formula & symmetry & functional & lowest optical phonon at the zone centre (negative if imaginary) [cm⁻¹] \\
\hline
ClGeI & No. 62 & rVV10 & 25.30 \\